Simulation summary

Y<sub>2</sub>O<sub>3</sub> model cluster YCl<sub>2</sub>(H<sub>2</sub>O)-OY(OH)<sub>2</sub>(H<sub>2</sub>O) at the second intermediate of its yttrium–oxygen bond cleavage by HCl in aqueous medium, 3 further explicit waters, etchant at 1 mol/L, its parts already together, a path on which the metal first binds the new group; at this point: with the bond whole and a new group other than water on the metal; ωB97M-V/SMD//B3LYP-D4; Y-O Wiberg bond order (bond to the leaving group) 0.23; intrinsic atomic orbital charge on the central Y 1.13 e; intrinsic atomic orbital charge on the leaving O -0.67 e